First-principles data

CaO, biaxial ε_∥ = +1%, (001) plane | PBEsol | calculated smallest direct gap: 3.938 eV [experiment: unstrained CaO (NaCl type, Fm-3m): smallest direct gap = 6.88 eV (single crystal, 2 K, direct gap at X point)]
BeZnS2 in R3m, no. 160, biaxial ε_∥ = +3%, (0001) plane | r2SCAN | hole mass (harmonic mean over directions): 0.473 m_e | energy relative to the unstrained cell: 16.34 meV/atom | mean in-plane stress, positive in tension: 4.909 GPa
Pb2TiSnO6 in Pmm2, no. 25, under an applied pressure of 2 GPa | PBEsol | calculated smallest direct gap: 2.268 eV
Cu3AgN in Pm-3m, no. 221 | rVV10 (remark: doubtful) | density of states within about 0.4 eV of the Fermi level: 0.319 states/eV per atom